{"formula": "Zn₂GaO₂(BO₃)", "sg": "Pbam", "xc": "DFT-r2SCAN", "shear modulus μ [GPa]": 71, "elastic modulus (E) [GPa]": 190}
{"formula": "platinum thorium telluride (PtThTe)", "sg": "P4/nmm", "xc": "r²SCAN+rVV10", "bulk modulus [GPa]": 87}